DFT results

Task: estimate the r2SCAN+rVV10 result for a surface Al atom (bonded to 3 N, and to O of the adsorbate; 0.1 Å above the adsorbate-free surface's top heavy atom) beside reacted H2O (split into OH (on Al) and H (on N)) on pristine AlN (10-10) facet (1.08 nm⁻² coverage) (remark: other products may be lower).
Answer: smallest bond length d(Al–N) 1.89 Å, d$_{max}$(Al–N) 1.91 Å and Al–O(ads) bond length 1.72 Å

Q: What does r2SCAN+rVV10 give for an Al atom (bonded to 3 N, and to Ni of the surface) of intact adsorbed Al(NMe2)3 on pristine NiAl (110) facet (1.08 nm⁻² coverage)?
A: The smallest bond length d(Al–N) is 1.81 Å, the d$_{max}$(Al–N) is 1.99 Å, the d(Al–Ni_surf) is 2.37 Å and the height along the surface normal, measured from the adsorbate-free slab's topmost heavy atom is 2.1 Å.